## bare Cu(111), ordered monolayer of the carboxylic acid C13H23F3O2 (R-COOH → RCOO* + ½ H2, R = 12,12,12-trifluorododecyl), 3.64 molecules per nm², 1 per cell
rev-vdW-DF2 results
remark: not checked against measurements
energy change per molecule on reaction of the gas with the uncoated surface (negative if energy is released): -1.52 eV
ΔE_rxn per unit area (vs uncoated surface + gas, negative if exothermic): -5.5 eV/nm²
bare-substrate work function: 5.07 eV